Calculated properties

a-In-Zn-O (cation ratio In:Zn = 1:5), Zn atom (bonded to 3 O; to 4 O without the defect; 3.99 Å from the defect) at an O vacancy (charge +2; the missing O was bonded to 4 Zn; nearest metals Zn at 1.9 Å, Zn at 2.0 Å, Zn at 2.1 Å, Zn at 2.5 Å and Zn at 2.9 Å) by DFT (r2SCAN) (remark: not checked against measurements; a learned potential made the glass; without the cell's charged background, about 0.2 eV higher per unit of positive charge; with the core hole its sign may differ) → initial-state Zn 1s binding-energy shift (relative to its element's mean in the defect-free film) 1.02 eV, initial-state Zn 1s binding-energy shift (relative to the same atom without the defect) 0.80 eV
non-crystalline InGaZnO₄, Zn atom (bonded to 4 O; 3.33 Å from the defect) at an O vacancy holding one H (charge -1; as H on metal; the missing O was bonded to 2 In, 1 Ga and 1 Zn; nearest metals In at 1.6 Å, In at 2.0 Å, Zn at 2.2 Å, Ga at 3.3 Å and Ga at 3.4 Å) by DFT (r2SCAN) (remark: not checked against measurements; a learned potential made the glass; metals trap two of the electrons, and in HSE06 such forms are almost never as stable as charge +1; without the cell's charged background, about 0.2 eV higher per unit of positive charge; with the core hole its sign may differ) → initial-state Zn 1s binding-energy shift (relative to its element's mean in the defect-free film) 0.13 eV, initial-state Zn 1s binding-energy shift (relative to the same atom without the defect) 0.26 eV
a-In-Zn-O (cation ratio In:Zn = 1:3), Zn atom (bonded to 5 O; 3.13 Å from the defect) at interstitial H (charge -1; as H on metal; nearest metals Zn at 1.7 Å, Zn at 1.8 Å, Zn at 2.5 Å, Zn at 2.6 Å and Zn at 3.0 Å) by DFT (r2SCAN) (remark: not checked against measurements; a learned potential made the glass; usually not the lowest form at this charge; includes a lasting rearrangement of the glass; without the cell's charged background, about 0.2 eV higher per unit of positive charge; with the core hole its sign may differ) → initial-state Zn 1s binding-energy shift (relative to its element's mean in the defect-free film) -0.30 eV, initial-state Zn 1s binding-energy shift (relative to the same atom without the defect) 0.07 eV
amorphous In-Ga-Zn oxide (In:Ga:Zn = 1:3:2), Zn atom (neighbours O at 1.94, 1.98 and 2.11 Å; H at 1.63 Å; nearest metal Ga at 3.00 Å; 1.63 Å from the defect) at an O vacancy holding one H (charge -1; as H on metal; the missing O was bonded to 1 In, 1 Ga and 2 Zn; nearest metals Ga at 1.5 Å, Zn at 1.9 Å, Zn at 2.6 Å, In at 2.7 Å and Ga at 3.6 Å) by DFT (r2SCAN) (remark: not checked against measurements; a learned potential made the glass; it may ionize in a larger cell; metals trap two of the electrons, and in HSE06 such forms are almost never as stable as charge +1; without the cell's charged background, about 0.2 eV higher per unit of positive charge; with the core hole its sign may differ) → initial-state Zn 1s binding-energy shift (relative to its element's mean in the defect-free film) 0.46 eV, initial-state Zn 1s binding-energy shift (relative to the same atom without the defect) 0.17 eV
amorphous In-Ga-Zn oxide (In:Ga:Zn = 4:2:3), Zn atom (bonded to 4 O; 3.05 Å from the defect) at interstitial H (charge -1; as H on metal; nearest metals In at 1.8 Å, Zn at 2.3 Å, In at 2.8 Å, Zn at 3.0 Å and Zn at 3.1 Å) by DFT (r2SCAN) (remark: not checked against measurements; a learned potential made the glass; usually not the lowest form at this charge; without the cell's charged background, about 0.2 eV higher per unit of positive charge; with the core hole its sign may differ) → initial-state Zn 1s binding-energy shift (relative to its element's mean in the defect-free film) 0.15 eV, initial-state Zn 1s binding-energy shift (relative to the same atom without the defect) 0.19 eV
amorphous phase of In-Ga-Zn-O with 2:1:1 cation stoichiometry, Zn atom (bonded to 4 O; 3.96 Å from the defect) at interstitial H (charge +1; as a hydroxyl; nearest metals In at 2.6 Å, Ga at 2.6 Å, In at 2.6 Å, Ga at 2.6 Å and In at 2.9 Å) by DFT (r2SCAN) (remark: not checked against measurements; a learned potential made the glass; includes a lasting rearrangement of the glass; without the cell's charged background, about 0.2 eV higher per unit of positive charge; with the core hole its sign may differ) → initial-state Zn 1s binding-energy shift (relative to its element's mean in the defect-free film) 0.24 eV, initial-state Zn 1s binding-energy shift (relative to the same atom without the defect) 0.04 eV
amorphous phase of In-Ga-Zn-O with 1:1:2 cation stoichiometry, Zn atom (bonded to 4 O; to 5 O without the defect; 2.25 Å from the defect) at an O vacancy (charge 0; the missing O was bonded to 1 In, 1 Ga and 2 Zn; nearest metals In at 1.5 Å, Zn at 2.2 Å, Zn at 2.3 Å, Ga at 2.7 Å and Zn at 3.5 Å) by DFT (r2SCAN) (remark: not checked against measurements; a learned potential made the glass; with the core hole its sign may differ) → initial-state Zn 1s binding-energy shift (relative to its element's mean in the defect-free film) 0.14 eV, initial-state Zn 1s binding-energy shift (relative to the same atom without the defect) -0.07 eV
amorphous In-Ga-Zn oxide (In:Ga:Zn = 1:1:4), Zn atom (bonded to 4 O; to 5 O without the defect; 2.70 Å from the defect) at an O vacancy (charge +2; the missing O was bonded to 1 In and 3 Zn; nearest metals In at 1.6 Å, Zn at 2.5 Å, Zn at 2.5 Å, Zn at 2.7 Å and Ga at 3.0 Å) by DFT (r2SCAN) (remark: not checked against measurements; a learned potential made the glass; without the cell's charged background, about 0.2 eV higher per unit of positive charge; with the core hole its sign may differ) → initial-state Zn 1s binding-energy shift (relative to its element's mean in the defect-free film) 0.20 eV, initial-state Zn 1s binding-energy shift (relative to the same atom without the defect) 0.26 eV
amorphous phase of In-Ga-Zn-O with 1:3:6 cation stoichiometry, Zn atom (with a share of the trapped electrons; neighbours O at 2.00, 2.07 and 2.21 Å; nearest metal Zn at 2.58 Å; 1.59 Å from the defect) at an O vacancy (charge 0; the missing O was bonded to 1 Ga and 3 Zn; nearest metals Zn at 1.4 Å, Zn at 1.6 Å, Zn at 2.0 Å, Ga at 2.5 Å and Zn at 2.9 Å) by DFT (r2SCAN) (remark: not checked against measurements; a learned potential made the glass; with the core hole its sign may differ) → initial-state Zn 1s binding-energy shift (relative to its element's mean in the defect-free film) 0.74 eV, initial-state Zn 1s binding-energy shift (relative to the same atom without the defect) 0.60 eV
amorphous In-Zn oxide (In:Zn = 2:1), Zn atom (bonded to 4 O; 3.87 Å from the defect) at an O vacancy (charge 0; the missing O was bonded to 2 In and 2 Zn; nearest metals In at 1.7 Å, Zn at 2.2 Å, In at 2.4 Å, Zn at 2.6 Å and Zn at 3.3 Å) by DFT (r2SCAN) (remark: not checked against measurements; a learned potential made the glass; with the core hole its sign may differ) → initial-state Zn 1s binding-energy shift (relative to its element's mean in the defect-free film) 0.23 eV, initial-state Zn 1s binding-energy shift (relative to the same atom without the defect) -0.08 eV
amorphous In-Ga-Zn oxide (In:Ga:Zn = 2:1:2), Zn atom (neighbours O at 1.90, 2.01 and 2.03 Å; H at 1.57 Å; nearest metal Zn at 2.79 Å; 1.57 Å from the defect) at an O vacancy holding one H (charge -1; as H on metal; the missing O was bonded to 1 In, 1 Ga and 2 Zn; nearest metals Ga at 1.5 Å, In at 1.9 Å, Zn at 2.2 Å, In at 3.0 Å and In at 3.6 Å) by DFT (r2SCAN) (remark: not checked against measurements; a learned potential made the glass; metals trap two of the electrons, and in HSE06 such forms are almost never as stable as charge +1; without the cell's charged background, about 0.2 eV higher per unit of positive charge; with the core hole its sign may differ) → initial-state Zn 1s binding-energy shift (relative to its element's mean in the defect-free film) 0.62 eV, initial-state Zn 1s binding-energy shift (relative to the same atom without the defect) 0.43 eV
amorphous phase of In-Ga-Zn-O with 5:1:3 cation stoichiometry, Zn atom (bonded to 3 O; 2.64 Å from the defect) at interstitial H (charge -1; as a hydroxyl; nearest metals Zn at 2.3 Å, Zn at 2.6 Å, Zn at 2.6 Å, In at 2.7 Å and Ga at 3.0 Å) by DFT (r2SCAN) (remark: not checked against measurements; a learned potential made the glass; it may ionize in a larger cell; metals trap two of the electrons, and in HSE06 such forms are almost never as stable as charge +1; without the cell's charged background, about 0.2 eV higher per unit of positive charge; with the core hole its sign may differ) → initial-state Zn 1s binding-energy shift (relative to its element's mean in the defect-free film) 0.81 eV, initial-state Zn 1s binding-energy shift (relative to the same atom without the defect) -0.15 eV